TaMo7Ge4Si12 (space group I4/mmm) was studied in r2SCAN, where its volume equals 13.9 Å³ per atom. Within optB88-vdW, hexagonal Mg₂CuSi (space group P6₃/mmc) is found to have a volume of 18.2 Å³ per atom. triclinic VSbO₅ (space group P1̄) was studied in r2SCAN, where its volume equals 14.4 Å³ per atom. hexagonal Sc₂Zr₇N₁₀ (space group P6₃/mmc) was studied in r2SCAN, where its volume equals 12.2 Å³ per atom. Within HSE06, trigonal NiSnTeO₆ (space group P3̄1c) is found to have a volume of 10.9 Å³ per atom. monoclinic CaO₂ (space group C2/c) was studied in r2SCAN, where its volume equals 12.7 Å³ per atom. Within r2SCAN+rVV10, tetragonal MgBeS₂ (space group I4̄2d) is found to have a volume of 18.0 Å³ per atom. Within HSE06, CaLa5Si12ON21 (space group P1) is found to have a volume of 12.5 Å³ per atom.